Calculated properties

We ran LDA on a sheet of As2Se3 in P-3m1 (2 layers) and found that its conduction band minimum below the vacuum level is 4.84 eV.
When a SrPuO₄(112̄0) slab in R3̄m, No. 166 (slab thickness = 3.9 Å) is calculated with PBEsol, the conduction band minimum below the vacuum level is 3.48 eV.
We ran PBEsol on the (11-20) surface of SrSn2Te3 in P-3m1 (11.3 Å film) and found that its conduction band minimum below the vacuum level is 3.57 eV.
When the (010) surface of Ga2Al3AsSb4 in Cm (4.3 Å film) is calculated with PBEsol, the conduction band minimum below the vacuum level is 3.77 eV.